Calculations on Ca₃Al₂P₄ [#15] with r²SCAN yield a modulus of rigidity (G) of 39.5 GPa, an elastic modulus of 97.8 GPa, a Poisson ratio (ν) of 0.24, a D_calc of 2.47 g/cm³, a bulk modulus under hydrostatic loading of 61.3 GPa and a universal anisotropy index A^U of 0.34. When Ca3Al2P4 (C2/c) is measured, the density is 2.474 g/cm³ (monoclinic, 200 K, calculated from X-ray cell).
With r²SCAN, we obtain for PdPtSi₂ [#11] an average interband dielectric loss factor ε″ over the 800–2500 nm band of 17.
With r2SCAN+rVV10, we obtain for LuI₃ (lutetium iodide) [#148] a calculated bandgap energy of 3.3 eV. In the lab, it shows a band gap of 4.2 eV.
Calculations on LiFe(SO4)2 [P21] with r2SCAN+U yield a conduction-band effective mass along a of 21 m₀.
Calculations on Rb₂TeSe₄ [#12] with r2SCAN+rVV10 yield a ΔEf of -0.7 eV/atom.
With r²SCAN, we obtain for Mg₂Co₃Ni [#166] a hyperbolic window width of 0.00 eV and an average interband dielectric loss factor ε″ over the 800–2500 nm band of 41.
Calculations on Mn₂GaSe₄ [#227] with r²SCAN yield a spontaneous magnetization of 0.67 T and an electron spin polarisation at εF of 91 %.
Calculations on ZnCoF5 [P-1] with r2SCAN+U yield an average volume per atom of 12 Å^3/atom.
With HSE, we obtain for KMgInCl4 [P21/m] a calculated lowest direct bandgap of 4.86 eV and a calculated Eg^SOC of 4.62 eV.
Calculations on LaAgOS [P4bm] with r²SCAN yield an effective mass of electrons in the (001) plane of 0.43 m₀ and an electron effective mass along c of 0.50 m₀.
Calculations on CuAu₃ [#139] with r²SCAN yield a (ρλ)_max (worst transport axis) of 11.0 ×10⁻¹⁶ Ω m².
With r²SCAN, we obtain for V₂CrRu₃ [#65] an interband ε2 at 0.5 eV of 90, an interband ε2 at 0.75 eV of 62, an interband ε2 at 1 eV of 43, an interband ε2 at 1.25 eV of 42, an interband ε2 at 1.5 eV of 40 and an interband ε2 at 2 eV of 37.